- Pb4SnSeTe4(11-20) (R-3m), 6.7 Å thick film: LDA E_vac − EF 4.45 eV
- Ag2In3Sn3 (C222): r²SCAN E_form 0.14 eV atom⁻¹
- BiSbSe3 (Pmn2_1), nanosheet, number of layers: 2: LDA cleavage energy Ecl 0.33 J/m^2
- KTiS2 (R3m), neutral titanium vacancy (V_Ti), 28-atom cell, chemical potentials of the pure elements: LDA (remark: doubtful: it includes the strain energy of another functional's geometry) E_form 3.29 eV
- AgAuS (P2_1/m), tellurium atom occupying a sulfur lattice site (Te_S), 1/12 substitution: optB88-vdW (remark: doubtful: it includes the strain energy of another functional's geometry) substitution energy E_sub 0.51 eV
- Ta2WAl (P4/mmm): HSE12s electronic density of states near the Fermi level (within about 0.4 eV) 0.419 states/eV per atom
- NaCl-type YSe(0 0 1), 5.7 Å thick film: r²SCAN electronic density of states near the Fermi level (within about 0.2 eV) 0.385 states/eV per atom
- NaCd2InS4 (Cm): MACE-MPA-0 (machine-learned potential) B0 41 GPa
- ZrSi2 (C2/c), zinc atom occupying a silicon lattice site (Zn_Si) (next to 2 Si and 6 Zr), 1/20 substitution: PBEsol electronic density of states near the Fermi level (within about 0.4 eV) 0.214 states/eV per atom
- Au8Ag(1 1 0) (I4/mmm), 18.3 Å thick film: WC (remark: doubtful) electronic density of states near the Fermi level (within about 0.2 eV) 0.258 states/eV per atom
- AlZn5SeTe5 (P1), far pair: r²SCAN+D4 (remark: doubtful) defect pairing energy (negative when pairing is favourable) 0.114 eV
- MgZn2S2Te (Imm2), lithium atom occupying a magnesium lattice site (Li_Mg), 1/5 substitution: HSE06 computed largest gap near EF 1.615 eV, computed gap between the highest occupied and lowest unoccupied levels 0.000 eV